Calculated properties

| Compound | Space group | Theory | Remark | Magnetic moment [μB per atom] |
|---|---|---|---|---|
| millerite (nickel(II) sulfide) | - | DFT-PBE | - | 0.0 |
| Ce2O3 (cerium(III) oxide) | P-3m1 | r²SCAN+U | in its own antiferromagnetic order | 0.0 |